[r2SCAN+rVV10] AlZnIr2Mn2Ti2 (P-4m2, #115) (remark: doubtful): average DOS within approximately ±0.4 eV of the Fermi level = 0.727 states/eV per atom, spin polarisation of the electronic states near the Fermi level = -26.88 %, maximum site-projected spin moment = 3.664 μB
[optB88-vdW] Ir3TiCa2 (P63/mmc, #194): average DOS within approximately ±0.4 eV of the Fermi level = 0.682 states/eV per atom
[HISS] Fe2Nb2Y (I4/mmm, #139), neutral interstitial N, 25-atom cell: average DOS within approximately ±0.4 eV of the Fermi level = 0.472 states/eV per atom
[r2SCAN+SOC] ScYTe (P4/nmm, #129): average DOS within approximately ±0.4 eV of the Fermi level = 0.792 states/eV per atom
[DFT-LDA] SnNi6Y12 (Im-3, #204), neutral Y vacancy, 38-atom cell: average DOS within approximately ±0.4 eV of the Fermi level = 0.884 states/eV per atom
[r²SCAN] Ag2Pd3Y3 (P63/mcm, #193): average DOS within approximately ±0.4 eV of the Fermi level = 0.578 states/eV per atom, elastic tensor component C11 = 109.5 GPa, elastic tensor component C12 = 56.69 GPa, elastic tensor component C13 = 45.31 GPa, elastic tensor component C33 = 124.7 GPa, elastic tensor component C44 = -4.73 GPa
[AM05] La9AlSn2 (P4/mmm), Sb substituting for Sn, 1 in 4: average DOS within approximately ±0.4 eV of the Fermi level = 1.230 states/eV per atom
[r²SCAN] ZnCu2Sc3 (P-3m1, #164), neutral Sc vacancy (next to 4 Cu and 4 Zn), 36-atom cell: average DOS within approximately ±0.4 eV of the Fermi level = 0.778 states/eV per atom